We ran B2GP-PLYP-D3(BJ)//ωB97X-D3(BJ) on the gas-phase dissociative electron attachment e⁻ + Ru(EtCp)Me(CO) → RuMe(CO) + EtCp⁻ (remark: not checked against measurements) and found that its thermochemical reaction threshold ΔE(0 K) is 2.37 eV.
When Ge-substituted Mo3Si(110) (Si-terminated, one Si → Ge, site depth 3.2 Å) is calculated with BEEF-vdW on rescaled rev-vdW-DF2 geometries (remark: the same calculation in rev-vdW-DF2 missed its lab check on pure metals), the E_f(Ge_Si) with respect to solid Ge and Si is 0.72 eV.
When the bond scission of adsorbed COH that gives CO* and H* on molybdenum (110) is calculated with harmonic transition-state theory on optB88-vdW//rev-vdW-DF2 (remark: the same calculation in rev-vdW-DF2 missed its lab check on barriers), the decadic logarithm of the forward rate coefficient in s⁻¹ at 200 °C is 5.0, the decadic logarithm of the forward rate coefficient in s⁻¹ at 300 °C is 6.4, the decadic logarithm of the forward rate coefficient in s⁻¹ at 400 °C is 7.4 and the log10(k_rev/s⁻¹) at 300 °C, per site at unit coverages is -2.3.
We ran rev-vdW-DF2 on the N_S/V_S complex (vacancy on the opposite side of the layer) in free-standing monolayer 2H-MoS2 (remark: such values missed their lab check) and found that its charge-state transition level (+/0) referenced to the VBM is 0.55 eV, its charge-state transition level (+/0) under the CBM is 1.18 eV, its (+1/0) charge transition level relative to the vacuum level is -5.61 eV, its charge-state transition level (0/-) referenced to the VBM is 1.52 eV, its charge-state transition level (0/-) under the CBM is 0.21 eV and its (0/-1) charge transition level relative to the vacuum level is -4.64 eV.
When the reaction Si-CH3 + NH3 → Si-NH2 + CH4 of one molecule with one Si-CH3 bond in organosilicate glass (SiCOH) with two methyl groups to three Si (modelled as Si27C18O45H54) (at one 1.84 Å bond picked as typical, with the attacked Si bonded to 3 O and 1 C, and the leaving C to 3 H and 1 Si at angles of 109°, 111° and 113° to the bond) is calculated with r2SCAN on r2SCAN+rVV10 geometries (remark: the same calculation in r2SCAN+rVV10 missed its lab check on reaction energies; the glass is a bond-switching model), the reaction energy (relative to the gas-phase molecule and pristine glass, by-product in the gas phase, negative if exothermic) is -0.74 eV.
We ran r2SCAN+rVV10 on an unsupported (-101) nanosheet comprising 8 cationic layers of m-Hf0.5Zr0.5O2 (P21/c) (interleaved Hf and Zr planes, each face modified by 3 replacement(s) of one O with 2 F per 35 Å² cell) (remark: the same calculation in HSE06 missed its lab check; the k-mesh can miss a band edge) and found that its ionisation energy I from bulk Ev (mean of top and bottom faces) is 8.43 eV.
We ran optB88-vdW//r2SCAN+rVV10 on the reaction O-[C5H13O2Si]* + RuCp2 → O-Ru(C5H5)* + [C5H13O2Si]C5H5 (RuCp2 = bis(cyclopentadienyl)ruthenium) at a full inhibitor layer of trimethoxy(propyl)silane (bound by Si(nPr)(OMe)3 + H* → SiC5H13O2* + CH4O; 2.8 per nm²), less one molecule per cell, on a-SiO2 (4.1 OH/nm²) (A = 1.45 nm² per cell) (remark: not checked against measurements; a higher saddle may lie on the way; from a constrained structure, not a true saddle; one patch of a glass that a learned potential made; the slab has a lower form) and found that its TS energy relative to separated reactants is 2.81 eV and its activation barrier relative to the adsorbed state is 3.78 eV.
When Te_O in m-ZrO2 (charge 0, on the O site with 3 Zr at 2.05 to 2.16 Å, atom: O with 4 Zr at 2.05 to 2.28 Å, 4.4 Å from the defect) is calculated with r2SCAN ΔSCF (remark: such values missed their lab check), the O 1s binding energy shift with respect to the corresponding site in the pristine bulk is 0.37 eV, the O 1s core-level shift with respect to the site-averaged pristine bulk value is 0.59 eV, the O 1s initial-state CLS vs. the equivalent site in defect-free bulk is 0.34 eV and the final-state contribution to the O 1s core-level shift relative to the same site in the perfect crystal is 0.03 eV.